Calculated properties

rev-vdW-DF2 run on Ge2SeTe, two-dimensional structure, uniaxially strained in-plane by +2%, normal to a shortest lattice vector finished: EA = 3.9 eV
PBEsol run on In2GaAlS6 [P-6m2], under 0.5 GPa finished: effective mass of electrons = 0.10 m_e
PBE run on La2MnFeO6 [Fm-3m] finished: atomic volume = 12 A^3/atom
r²SCAN run on MgCd2Zn3O6 [P3m1] (remark: doubtful: it includes the strain energy of another functional's geometry) finished: formation enthalpy = -1.7 eV/atom
PET-MAD-S 1.6+D3(BJ) (machine-learned potential) run on Sb2Te3 [R-3m], +3% biaxial strain in the (0001) plane, other dimensions held finished: softest optical mode frequency at q = 0 (negative if unstable) = 49.23 1/cm
MACE-MPA-0 (machine-learned potential) run on Ca2Ni6P5 [I4/mmm], +1.5% [001] uniaxial strain finished: atomic volume = 14 A^3/atom
PBE run on thallium tantalum selenide [I-43m], at the lattice parameters of Tl3VSe4 finished: harmonic mean of the directional hole effective masses = 0.740 m_e
PBEsol run on TiBiFe2O6 [R3], at 3 GPa (remark: not the ground state) finished: theoretical VBM–CBM gap = 0.0 eV
r²SCAN run on YBa2Cu3O7 [Pmmm], +1% equibiaxial strain in (001), other strain components zero finished: theoretical VBM–CBM gap = 0.0 eV
PBEsol run on NaLiHfMoO6 [R3] finished: atomic volume = 11 A^3/atom
PBE run on Sr2TiSnO6 [I4/m], +2.4% biaxial strain parallel to (001) finished: a-axis lattice constant = 5.785 Å, lattice constant c = 7.979 Å, density = 5.444 g cm⁻³, mean distance to the closest neighbouring atom = 2.129 Å, shortest Sn–neighbor distance in the first coordination shell = 2.046 Å, maximum distance from Sn to its first-shell neighbors = 2.108 Å
PBEsol run on ZrTi4N5 [Immm], under 3 GPa finished: a-axis lattice constant = 3.012 Å, b = 4.280 Å, lattice constant c = 15.11 Å, density = 6.012 g cm⁻³, mean distance to the closest neighbouring atom = 2.102 Å, shortest Ti–neighbor distance in the first coordination shell = 2.088 Å
PBE run on Sr2ZnS3 [Pnma], -1.2% biaxial strain in the (001) plane finished: effective mass of electrons = 0.48 m_e
PET-OMat-S (machine-learned potential) run on CGeSi14 [P-4m2] finished: GH = 61.57 GPa, E_VRH = 150.7 GPa, C11 = 181.7 GPa, C12 = 30.89 GPa, C13 = 60.00 GPa, C33 = 154.1 GPa
PBEsol run on TlAsGe2N4 [I-4], at 2 GPa (remark: doubtful: the average over energy may be far from the value at the Fermi level itself, and can even change the other way) finished: density of electronic states g(E) within roughly 0.2 eV on either side of the Fermi level = 0.679 states/eV per atom
PBE run on SnSi7Ge8 [P-4m2], strained +4.5% in shear between [001] and [100] finished: theoretical VBM–CBM gap = 0.1 eV
MS2 run on LuPb2TaO6 [R3] finished: harmonic mean of the directional hole effective masses = 1.042 m_e
r²SCAN run on Sb2Ga2P3As [Pm] finished: harmonic mean of the directional hole effective masses = 0.635 m_e
PBE run on Ba2CoReO6 [Fm-3m] finished: net magnetization = 0.2 μB per atom
MACE-MPA-0 (machine-learned potential) run on Ge5Si [P3m1] finished: softest optical mode frequency at q = 0 (negative if unstable) = 64.59 1/cm
PBEsol run on Mg4CuO5 [I4/mmm], -2% biaxial strain in the (001) plane finished: theoretical VBM–CBM gap = 0.0 eV
rev-vdW-DF2 run on GeSiCSn [R3m] finished: a-axis lattice constant = 3.344 Å, lattice constant c = 45.32 Å, density = 5.254 g cm⁻³, mean distance to the closest neighbouring atom = 2.189 Å
PBEsol run on BiTaSe4 [Cmmm] finished: atomic volume = 27 A^3/atom
MACE-MPA-0 (machine-learned potential) run on CaC2-type lanthanum carbide, +1.6% [001] uniaxial strain finished: ΔE vs. the undeformed cell = 4.493 meV atom⁻¹, σ (uniaxial, tension positive) = 5.126 GPa